crystal, symmetry, system, functional, DMFT gap in the paramagnetic phase [eV], "largest long-time local moment (z component, paramagnetic DMFT) [μ_B]", largest single-axis instantaneous local moment from dynamical mean-field theory [μ_B]
Sc₃CrC₄, Immm, "double counting: fixed, bands: pbesol, kelvin: 600", "PBEsol+DMFT at 600 K with a fixed double counting, paramagnetic", 0.0, 1.52, 2.39
FeRh₃Bi₁₂, R3̄, "double counting: fixed, bands: r2scan, kelvin: 600", "r²SCAN+DMFT at 600 K with a fixed double counting, paramagnetic", 0.0, 1.04, 1.88